Computed values

Task: estimate the DFT-HSE06 result for Cr$_2$VS$_4$ [C2/m, monoclinic].
Answer: computed minimum direct band gap 1.68 eV

Q: What does DFT-HSE06 give for Rb$_2$Ag$_2$NpS$_4$ [C2/m, monoclinic]?
A: The computed minimum direct band gap is 1.97 eV.

Q: What does DFT-HSE06 give for FrCeS$_2$ [P6$_3$/mmc, hexagonal]?
A: The computed minimum direct band gap is 2.86 eV.

Q: What does DFT-HSE06 give for SrMoF$_6$ [R$\bar{3}$, rhombohedral]?
A: The computed minimum direct band gap is 2.37 eV.